{"formula": "Al3In2As2Sb3", "sg": "#44", "case": "at the lattice parameters of In2Ga3As2Sb3", "xc": "PET-MAD-S 1.6 (machine-learned potential)", "lowest zone-center optical phonon frequency (negative if imaginary) [1/cm]": 37.83}
{"formula": "Na3H2F", "sg": "#71", "case": "pressurized to 1.5 GPa", "xc": "MACE-MPA-0 (machine-learned potential)", "mean atomic volume [A^3/atom]": 13}
{"formula": "Na2KSbS2Se2", "sg": "#42", "xc": "r²SCAN", "CBM effective mass [mₑ]": 0.94}
{"formula": "Cu2Y2Te", "sg": "#187", "xc": "HSE06", "lowest zone-center optical phonon frequency (negative if imaginary) [1/cm]": 62.86}